First-principles data

niobium molybdenum telluride (NbMoTe4) (space group Pm, monoclinic)
functional: DFT-HSE06
theoretical band-gap energy: 0.0 eV

barium dysprosium telluride (BaDy2Te4) (space group Pnma, orthorhombic)
functional: r2SCAN+rVV10
dNN(Dy–Te): 3.03 angstrom
dNN(Ba–Te): 3.52 angstrom

zirconium titanium carbide (Zr2Ti2C3) (space group C2/m, monoclinic)
functional: DFT-r2SCAN
DOS at EF: 0.38 per eV per atom

vanadium gallium carbide (V3GaC2) (space group P63/mmc, hexagonal)
functional: DFT-r2SCAN
average Bader volume per V atom: 8.8 Å3
average Bader volume per Ga atom: 17.7 Å3
average Bader volume per C atom: 10.5 Å3

dysprosium cobalt silicide (DyCoSi) (space group Pnma, orthorhombic)
functional: DFT-r2SCAN
Dy-5d N(EF) per eV per Dy atom: 0.58
Co-3d N(EF) per eV per Co atom: 0.82
Si-3p N(EF) per eV per Si atom: 0.37

BiSe2 (space group C2/m)
functional: r2SCAN shifted to the HSE06 gap with spin–orbit coupling
refractive index at 589 nm for light polarized at 14° to a: 4.07
refractive index n at 24° from [010] (λ = 589 nm): 4.62
refractive index at 37° from [001] at a wavelength of 589 nm: 4.63

potassium tantalum fluoride (K2TaF6) (space group P42/mnm, tetragonal)
functional: DFT-HSE06
theoretical direct gap Eg^dir: 2.05 eV

C8H14CdO12 (space group P-1, triclinic)
functional: DFT-HSE06
theoretical band-gap energy: 4.5 eV

lanthanum platinum gallium antimonide (La2Pt4Ga3Sb) (space group P-4m2, tetragonal)
functional: DFT-r2SCAN
width of the hyperbolic region: 0.00 eV
mean ε2 over 800–2500 nm (interband only, no Drude term): 40

silver lead bromide (AgPb2Br5) (space group C2/c, monoclinic)
functional: r2SCAN+rVV10 shifted to the HSE06 gap
b-axis refractive index at 589 nm: 2.40
refractive index at 589 nm for light polarized at 33° to a: 2.44
refractive index at 26° from [001] at a wavelength of 589 nm: 2.49

intermetallic NiPtAl2 (space group P4/mmm, tetragonal)
functional: DFT-r2SCAN
plasma frequency: 7.10 eV
r.m.s. Fermi speed: 8.41 ×10⁵ m/s
electrical resistivity times electron MFP: 8.42 ×10⁻¹⁶ Ω m²
smallest principal plasma frequency: 6.70 eV
maximum plasma frequency: 7.29 eV
figure of merit ρλ along the optimal transport axis: 8.25 ×10⁻¹⁶ Ω m²

strontium gold silicide (SrAu4Si) (space group Cmcm, orthorhombic)
functional: DFT-r2SCAN
number of electrons in occupied 5d states per Au atom: 9.7
DOS-weighted average of E − EF over occupied Au 5d states: -4.83 eV
number of electrons in occupied 3p states per Si atom: 3.2
DOS-weighted average of E − EF over occupied Si 3p states: -4.01 eV

KGdFeO3 (space group Cmcm)
functional: r2SCAN+U
effective mass of electrons: 0.63 m0

C15H11NO2 (space group P-1, triclinic)
functional: r2SCAN+rVV10
volume per atom: 9 A^3/atom

NaGaPo2 (space group I4/mcm, tetragonal)
functional: r2SCAN+rVV10
mean Bader charge on sodium atoms: 0.85 e
mean Bader charge on gallium atoms: 0.51 e
mean Bader charge on polonium atoms: -0.68 e

strontium lanthanum arsenide (Sr3LaAs3) (space group P213, cubic)
functional: r2SCAN+rVV10 shifted to the HSE06 gap
direct-transition absorption coefficient α(589 nm): 8.9 per μm
photovoltaic efficiency limit of a 0.5 μm film from direct optical transitions: 28.9 %

chromium vanadium oxide (CrV2O4) (space group I41/a, tetragonal)
functional: r2SCAN+U
EFG Vzz (Cr): -3.65 ×10²¹ V/m²
EFG asymmetry parameter η at the Cr site: 0.00
Cr quadrupolar coupling magnitude: 13.3 MHz
highest Cr NQR frequency: 6.63 MHz
EFG Vzz (V): -6.43 ×10²¹ V/m²
EFG asymmetry parameter η at the V site: 0.48

intermetallic Sr2Mg15Zn2 (space group R-3m, rhombohedral)
functional: DFT-r2SCAN
interband contribution to ε2 at 3 eV: 4.6
interband contribution to ε2 at 5 eV: 1.0

CaCrO(AsO4) (space group C2/c)
functional: DFT-HSE06
theoretical band-gap energy: 3.4 eV

Ag6GeF12 (space group R-3)
functional: DFT-r2SCAN
magnetic moment: 0.1 Bohr magnetons per atom

scandium silicide (Sc3Si) (space group Pnma, orthorhombic)
functional: DFT-r2SCAN
formation energy per atom: -0.5 eV per atom

calcium yttrium gold selenide (CaYAuSe3) (space group P21/m, monoclinic)
functional: DFT-r2SCAN
D(EF) with spin-orbit interaction: 0.01 per eV per atom

iron chromium selenide (FeCrSe4) (space group C2/m, monoclinic)
functional: r2SCAN+rVV10
dNN(Fe–Se): 2.41 angstrom
dNN(Cr–Se): 2.48 angstrom

La2CrO5 (space group Pnma)
functional: r2SCAN+U
bulk modulus: 115 GPa